Simulation summary

When a (010)-oriented surface of TlHClBr [Cm] (slab thickness = 12.5 Å) is calculated with HLE17, the electron affinity is 2.7 eV.

We ran PBEsol on the (001) surface of MgZnSi2O6 [C2/c] (9.9 Å film) and found that its electron affinity is 4.1 eV.

When a (010)-oriented surface of In2B2PAs3 [Cm] (slab thickness = 3.7 Å) is calculated with HSE12s, the electron affinity is 3.8 eV.

We ran r²SCAN on a (001)-oriented surface of Zr2N2O [C2/m] (slab thickness = 12.2 Å) and found that its electron affinity is 3.2 eV.

We ran r²SCAN+rVV10 on a neutral Se vacancy (VSe) (site 6 of 6) in a sheet of ScBiSb2Se6 (20 atoms per supercell) (remark: doubtful) and found that its electron affinity is 4.4 eV.

When an ultrathin sheet of SiBiTe3 [P-31m] (1L) is calculated with r²SCAN+rVV10, the electron affinity is 3.8 eV.

We ran r²SCAN on a (11-20)-oriented surface of MgCd2Zn2Se5 [R3m] (slab thickness = 6.2 Å) and found that its electron affinity is 3.7 eV.

When the (010) surface of Pb5SSe2Te2 [C2/m] (4.4 Å film) is calculated with HSE06, the electron affinity is 3.1 eV.

When the (010) surface of Cd2HgTe3 [Cc] (20.7 Å film) is calculated with r²SCAN, the electron affinity is 4.4 eV.

We ran HSE06 on a (010)-oriented surface of Na2Cu2ZrS4 [C2/m] (slab thickness = 5.5 Å) and found that its electron affinity is 2.9 eV.

When a (11-20)-oriented surface of lutetium scandium oxide [P63/mmc] (slab thickness = 5.3 Å) is calculated with HSE06, the electron affinity is 1.6 eV.

We ran PBEsol on a (100)-oriented surface of In2GaAsSb2 [I-4m2] (slab thickness = 11.0 Å) and found that its electron affinity is 4.1 eV.

We ran LDA on a (100)-oriented surface of Ca2NbN3 [C2/c] (slab thickness = 9.2 Å) and found that its electron affinity is 3.0 eV.

We ran r²SCAN+D3(BJ)-ATM on the (010) surface of GeSiO4 [Cmmm] (9.2 Å film) and found that its electron affinity is 5.0 eV.

We ran MS0 on the (110) surface of Ba5Bi2O2 [C2/m] (10.3 Å film) and found that its electron affinity is 2.5 eV.

When an ultrathin sheet of MgPSe3 [R-3] (2-layer) is calculated with MVS, the electron affinity is 3.7 eV.